Computed values

Calculations on K3ScH4F2 in P-1 with r2SCAN+rVV10 (remark: doubtful: the cell and its end members may not have kept one structure) yield a formation energy referenced to the C2/m phases of K3ScF6 and K3ScH6 of -0.995 meV/atom.

Calculations on K3ScH5F in P1 with hybrid DFT (HSE06) (remark: doubtful: the cell and its end members may not have kept one structure) yield a formation energy referenced to the C2/m phases of K3ScF6 and K3ScH6 of -1.842 meV/atom.